Calculated properties

Within transition-state theory on HSE06-D3(BJ)//r²SCAN+rVV10, the etch step (*N)2(*NH)Ge(NH2) + HF(g) + H2O(g) → (*N)2(*NH)GeF + H2O(g) + NH3(g) (HF replacing NH2, with H2O as the proton's relay; Ge in place of the reacting Si atom) on β-Si3N4(0001) with NH2 and NH coverages of 6.0 and 6.0 nm⁻² (supercell cross-section 1.50 nm²) (remark: r2SCAN+rVV10 missed its lab check on barriers) is found to have a decadic logarithm of the barrier-crossing rate constant in s⁻¹ from the adsorbed state at 25 °C of -5.4, a decadic logarithm of the barrier-crossing rate constant in s⁻¹ from the adsorbed state at 250 °C of 2.4 and a decadic logarithm of the barrier-crossing rate constant in s⁻¹ from the adsorbed state at 600 °C of 6.6.
the third intermediate in the aqueous cleavage of the Si-N bond of Si(NH2)(OH)2-N(SiH3)2 (a cluster model of silicon nitride) by H2F3⁻ (3 further explicit waters, etchant at 1 mol/L, associative path; at this point: adduct) was studied in ωB97M-V/SMD//B3LYP-D4, where its WBI of the Si–N bond to the leaving group equals 0.41, its IAO-derived charge of the silicon center equals 1.86 e and its IAO charge on the leaving N equals -1.09 e.
wurtzite GaN with Sr on 8.33% of the cation sites and Zr on 8.33% of the cation sites (stress-free, one quasi-random Ga40Sr4Zr4N48 cell) was studied in DFT-LDA (remark: not checked against measurements), where its electromechanical coupling coefficient k_t² equals 2.7 %.
A top Zr atom (originally bonded to 6 F; already out on the surface, 6.4 Å from its lattice site) carrying 3 HCOO (the surface has 3 F fewer) on fluorinated m-ZrO2(-111) with 18.0 F/nm² (on a reconstructed surface, cell area 1.33 nm²) was studied in r²SCAN+rVV10 (remark: includes a rearrangement of the surface; the surface has many rebuilt forms, and lower ones may exist; the surface is metastable, as it has a lower form), where its Bader partial charge on the zirconium atom equals 2.82 e, its total Bader charge of the ligands equals -1.96 e, its displacement of the Zr atom toward the vacuum equals -1.10 Å, its shortest surface bond of the Zr atom equals 2.15 Å and its number of bonds still linking the Zr atom to the surface equals 3.
Within HSE06 on r²SCAN geometries, an O atom (bonded to 1 Ga and 3 Zn; 2.97 Å from the defect) at an O vacancy (charge 0; the missing O was bonded to 1 Ga and 2 Zn; nearest metals Zn at 1.3 Å, Ga at 1.6 Å, Zn at 1.7 Å, Zn at 3.4 Å and Ga at 3.5 Å) in amorphous Ga-Zn mixed oxide with a molar Ga-to-Zn ratio of 1:2 (remark: such values missed their lab check; a learned potential made the glass) is found to have a ¹⁷O quadrupole coupling constant (C_Q) of -2.08 MHz.
an α-In2Se3-type monolayer of Al2S2Se (S-Al-Se-Al-S from the bottom) (in a form with sixfold metals and the middle anion centred (AbCaB), on its own relaxed lattice) was studied in r²SCAN+rVV10 (remark: not checked against measurements), where its E − E_polar equals 58.26 meV per 5-atom cell.
Within DD-PBE0 on HSE06 geometries, Ca on Ga's site next to S on N's site in wurtzite GaN (P63mc) (charge +1, spin 1/2, about Cs symmetry, nucleus: Ga with 4 N at 1.90 to 2.02 Å, 2.02 Å from the atom with the most spin) (remark: the isotropic part lacks core polarization) is found to have a ⁶⁹Ga isotropic hyperfine coupling of -61.6 MHz and a b(⁶⁹Ga) (axial hf term, A∥ = a + 2b) of -2.04 MHz.
An O atom (bonded to 2 Ga and 1 Zn; 3.54 Å from the defect) at interstitial H (charge +1; as a hydroxyl; nearest metals Ga at 2.4 Å, Ga at 2.4 Å, Zn at 2.5 Å, Zn at 2.6 Å and Zn at 2.9 Å) in amorphous Ga-Zn oxide (Ga:Zn = 1:1) was studied in HSE06 on r²SCAN geometries (remark: such values missed their lab check; a learned potential made the glass; the sign means little, as η is near 1), where its ¹⁷O quadrupole coupling constant (C_Q) equals -4.87 MHz.
An O atom (bonded to 1 In and 2 Ga; 2.90 Å from the defect) at an O vacancy with one H 2.7 Å away (charge -1; as H on metal; the missing O was bonded to 2 In and 1 Zn; the metals nearest to the vacant site are Zn at 1.7 Å, In at 1.7 Å, In at 2.3 Å, Zn at 3.2 Å and In at 3.3 Å) in amorphous InGaZnO4 of low density (5.53 g/cm³) was studied in LAK on r²SCAN geometries (remark: such values missed their lab check; a learned potential made the glass; metals trap two of the electrons, and in HSE06 such forms are almost never as stable as charge +1), where its ¹⁷O quadrupole coupling constant (C_Q) equals 3.83 MHz.
charge-compensated Be-doped tetragonal ZrO2 (P42/nmc) with Be on 3.12% of cation sites and vacancies on 1.56% of O sites (in-plane cell vectors of the polar phase's (001) plane scaled by -2% biaxial strain, own orientation of lowest energy, one special quasi-random Zr31BeO63 cell) was studied in r²SCAN+rVV10, where its average first-shell bond length of Be equals 1.675 Å.
Within HISS, interstitial oxygen near the interface between amorphous Al2O3 and the underlying amorphous InGaZnO4 (6.0 Å into a-InGaZnO4 from interface 2, q = +2: 2 O neighbours, q = -2: 1 Ga + 3 In + 1 Zn neighbours) (remark: one site in one model; a metastable level in HSE06; the glass itself may hold the carrier; the defect moves or rebonds away from this site; the same calculation in HSE06 missed its lab check) is found to have a (0/-1) charge transition level above the VBM of amorphous InGaZnO4 of 2.88 eV.
An O atom (bonded to 1 In and 2 Ga; 2.89 Å from the defect) at interstitial H (charge -1; as a hydroxyl; nearest metals Ga at 2.5 Å, In at 2.7 Å, Ga at 3.1 Å, In at 3.2 Å and Ga at 3.2 Å) in amorphous In-Ga mixed oxide with a molar In-to-Ga ratio of 1:2 was studied in r²SCAN (remark: not checked against measurements; a learned potential made the glass; the structure isn't a minimum in HSE06; metals trap two of the electrons, and in HSE06 such forms are almost never as stable as charge +1; includes a lasting rearrangement of the glass; without the cell's charged background, about 0.2 eV higher per unit of positive charge; with the core hole its sign may differ), where its initial-state O 1s core-level binding energy shift relative to the O average in the defect-free film equals -0.14 eV and its defect-induced initial-state shift in the O 1s binding energy of the same atom equals -0.08 eV.
the elementary step N2O* → N2* + O* on PF3-covered Rh(111) with 3.0 preadsorbed PF3 per nm² (cell cross-section 1.01 nm^2) was studied in optB88-vdW//rev-vdW-DF2 (remark: the same calculation in rev-vdW-DF2 missed its lab check on clean surfaces' barriers), where its reaction barrier measured from the adsorbed reactant equals 0.04 eV, its transition-state energy relative to the separately adsorbed products equals 2.69 eV, its ETS − E(gas-phase reactant) equals -0.52 eV and its ΔETS relative to the clean surface (gas-phase reference for both) equals -0.05 eV.
a normal Si–Si bond plus one extra F atom near the interface of SiO2 with Si0.5Ge0.5(001) pseudomorphically strained to Si (within Si0.5Ge0.5, 1.6 Å from interface no. 1) was studied in HSE (remark: one site in one model; its depth differs with its charge; not checked against measurements), where its binding energy relative to an isolated F atom with the Fermi level at the conduction band minimum of Si0.5Ge0.5 (positive = bound) equals 3.99 eV.
Within HSE06 on r²SCAN geometries, an O atom (bonded to 1 Ga and 3 Zn; 2.77 Å from the defect) at interstitial H (charge +1; as a hydroxyl; nearest metals Zn at 2.3 Å, Zn at 2.3 Å, Zn at 2.4 Å, Zn at 2.6 Å and Zn at 2.9 Å) in amorphous Ga-Zn mixed oxide with a molar Ga-to-Zn ratio of 1:5 (remark: such values missed their lab check; a learned potential made the glass) is found to have a ¹⁷O quadrupole coupling constant (C_Q) of -3.36 MHz.
Within optB88-vdW//rev-vdW-DF2, surface reaction Mo(CO)6* → Mo(CO)5* + CO* over Si-terminated tetragonal MoSi2(112) pre-covered by 4.8 I atoms per square nanometre (cell cross-section 1.65 nm^2) (remark: the same calculation in rev-vdW-DF2 missed its lab check on clean surfaces' barriers) is found to have a reaction barrier measured from the adsorbed reactant of 1.34 eV and an ETS − E(gas-phase reactant) of 0.82 eV.
Within optB88-vdW//rev-vdW-DF2, the reaction Ti(CH3)2Cp2* → Ti(cyclo[CCHCHCHCH])(CH3)2(Cp)* + H* on Si-terminated C54-TiSi2(111) precovered with 8.8 Cl per nm² (cell cross-section 1.82 nm^2) (remark: the same calculation in rev-vdW-DF2 missed its lab check on clean surfaces' barriers; the barrier may be far too high, as the path may not begin at the reactant's lowest pose; the surface itself rearranges; counts from the reactant's rearranged layer; the top may be too high, as its layer is in a higher form than the reactant's; may include a further rebuilding of the surface) is found to have an ETS − E(gas-phase reactant) of 1.90 eV.
one N2 molecule on free-standing graphene with a 16-atom hole (four rings, fused as in pyrene) whose 10 rim atoms are replaced by O was studied in HSE06-D3(BJ) on r²SCAN+rVV10 geometries (remark: r2SCAN+rVV10 missed its lab check on the few such cases measured), where its E(physisorbed system) − E(clean surface) − E(free adsorbate) equals -0.112 eV.
gaseous Zr(OtBu)3 (name: tris(tert-butoxo)zirconium) was studied in binary-encounter-Bethe (BEB) theory on G0W0 levels//ωB97X-D3(BJ) (remark: not checked against measurements), where its total EI cross section (8 eV) equals 0.565 Å², its total EI cross section (10 eV) equals 1.07 Å², its total EI cross section (12 eV) equals 2.47 Å², its total EI cross section (15 eV) equals 6.84 Å², its total EI cross section (20 eV) equals 17.1 Å² and its total EI cross section (30 eV) equals 31.6 Å².
polar orthorhombic (Pca21) HfO2 with La on 6.25% of the cation sites and compensating vacancies on 1.56% of the O sites ((001) film at -3% biaxial strain, one quasi-random Hf30La2O63 cell, uniform polarization reversal with oxygen crossing the cation planes, through Pbcm) was studied in GGA-PBEsol (remark: not checked against measurements), where its barrier height for polarization switching equals 115.8 meV per formula unit, its end-point energy difference of the switching path (final minus initial) at fixed dopant arrangement equals 5.3 meV per formula unit and its Ps along c (ΔP/2) equals 64.3 μC/cm².
The reaction Cu* + Cl* + 2 CNCH3(g) → Cu vacancy + CuCl(CNCH3)2(g) at a top Cu atom (originally bonded to 3 Cl) on CuCl surface with (110) orientation (1.60 nm^2 surface supercell) was studied in ωB97M-V//r²SCAN+rVV10 (remark: not checked against measurements; the whole slab distorted, so it may not be the real surface), where its ΔE_rxn per atom removed (overall reaction) equals 0.21 eV.
The ligand transfer F* + TiBr4 → Br* + TiFBr3, which hands Br to a top Zn atom (originally bonded to 4 F and 1 O) on fluorinated wz-ZnO(10-10), 11.9 F nm⁻² (1.34 nm^2 surface supercell) was studied in r²SCAN+rVV10 (remark: the surface is metastable, as it has a lower form), where its bromine-zinc distance in the transition-state geometry, for the bond that forms equals 2.44 Å, its titanium-fluorine distance in the transition-state geometry, for the bond that forms equals 1.90 Å, its Ti-Br separation at the saddle point (bond broken in the reaction) equals 2.73 Å, its F-Zn separation at the saddle point (bond broken in the reaction) equals 2.68 Å and its lower-bound estimate of the imaginary harmonic frequency at the transition state equals 30 1/cm.
Al-site La paired with Al-site Mg in corundum (aluminum oxide) (charge 0, spin 1/2, about C1 symmetry, nucleus: Al with 6 O at 1.79 to 2.00 Å, 1.97 Å from the atom with the most spin) was studied in PBEsol on HSE06 geometries (remark: the isotropic part lacks core polarization), where its a_iso(²⁷Al) equals -11.9 MHz and its ²⁷Al anisotropic hyperfine constant b (A∥ = a + 2b) equals 0.64 MHz.
Within rev-vdW-DF2, Co(acac)3 adsorbed on Si-terminated CoSi2(111) precovered with 4.0 Si per nm² (1.49 nm² cell, acac: acetylacetonate) is found to have a Bader charge on the adsorbate (net) of -0.84 e, an adsorbate-induced work function change of -1.14 eV and an ω_max of the adsorbate (harmonic) of 3110 1/cm.
Mg on Si's site next to N on O's site in alpha-quartz SiO2 (P3221) (in its lowest form at each charge) was studied in HSE (remark: the supercell may bias an open shell's anisotropy; depends on the cell's size; not checked against measurements), where its lowest principal elastic dipole moment at charge +1 and EF = Ev (positive sign: defect expands the lattice) equals -21.7 eV, its intermediate principal component of the defect elastic dipole in charge state +1, Fermi energy at the valence-band maximum, positive for a defect that expands the host equals 4.5 eV and its largest elastic dipole eigenvalue at charge +1, Fermi energy at the valence-band maximum (positive if the lattice expands) equals 5.3 eV.
Within HSE, a Si interstitial in CuAu-ordered Ga0.5Al0.5As (P-4m2) (ordered phase of the alloy) is found to have a closest silicon–gallium distance, charge state -2 of 2.28 Å.
Ge-site B paired with a Si vacancy in zinc-blende Si0.5Ge0.5 (an ordered alloy, charge +1, C3v symmetry, local vibrational mode: the 3rd highest of 4, in a phonon gap) was studied in r²SCAN, where its modal KE fraction (nearby Ge, 3rd highest value of 3) equals 0.06 and its angle between ⟨111⟩ and the displacement of the defect B atom equals 1 degrees.
Within HISS, B interstitial near the Si4O5N2–Si(001) interface (0.5 Å into the amorphous Si4O5N2 from interface 2, bonded to 1 O + 2 Si at charge +1, bonded to 1 N + 1 O + 1 Si at charge -1) (remark: one site in one model; includes a wider rearrangement of the stack; its depth differs with its charge; the same calculation in HSE06 missed its lab check) is found to have a defect effective U parameter centered on charge state 0 of -0.12 eV.
Within optB88-vdW//rev-vdW-DF2, 5 Mo(C6H6)2(g) + 3 SiCl4(g) + 6 H2(g) → Mo5Si3(s) + 10 C6H6(g) + 12 HCl(g) (remark: this method missed its lab check, putting depositions too far uphill) is found to have an electronic energy of reaction of -1.10 eV, a free energy of reaction, ΔGr, at 200 °C and a partial pressure of 1 bar for each gas of -7.30 eV, a free energy of reaction, ΔGr, at 300 °C and a partial pressure of 1 bar for each gas of -8.60 eV and a free energy of reaction, ΔGr, at 400 °C and a partial pressure of 1 bar for each gas of -9.88 eV.
A C atom (bonded to 2 H, C and S) of intact adsorbed HexSH on Cu(111) (clean surface) (adsorption density 0.67 nm⁻²) was studied in PBEsol ΔSCF on r²SCAN+rVV10 geometries (remark: its lab check passed, but had no case like this), where its binding energy of the C 1s photoemission line (zero at the Fermi level, calibrated using one measured line) equals 285.34 eV.
Within HSE06 on r²SCAN geometries, Si3Ge (space group P-4m2) with substitutional P occupying 1.04% of the Si sublattice (3.8×10²⁰ atoms/cm³) (ordered alloy, supercell with periodic neutral dopants, site neighbouring 4 Si, lattice constants from r2SCAN for the undoped host, -42m site, no spin-orbit) (remark: not checked against measurements; another form is close in energy, and other methods may prefer it) is found to have an electron–dopant scattering potential (rms matrix element × cell volume) for states 0.57 Å⁻¹ apart and 0.21 eV from the band edge of 24 eV Å³.
A W atom (bonded to 5 Se at 2.49 to 2.53 Å and 2 W at 3.09 to 3.11 Å; 2.5 Å from the defect's centre; 3.1 Å into the monolayer WSe2 from the other interface) at a Se vacancy (charge 0; 1.6 Å into the monolayer WSe2 from the interface) in a stack of amorphous HfO2 on monolayer WSe2 was studied in PBEsol ΔSCF on HSE06+D3(BJ) geometries (remark: atoms' shifts narrowly missed their lab check; one small model of the interface), where its W 4f BE shift with respect to the mean line of pristine 1L WSe2 equals 0.07 eV, its initial-state part of the W 4f shift (relative to the mean line inside the monolayer WSe2 without the defect) equals 0.13 eV and its final-state (screening) part of the W 4f shift (relative to the mean line inside the monolayer WSe2 without the defect) equals -0.06 eV.